DFT results

* TlK2Cl3 (Immm): GGA-PBEsol V/N 30.9 Å^3/atom
* CdCa2AsSb (Cmc21): PET-OMAD-S (machine-learned potential) V/N 26.9 Å^3/atom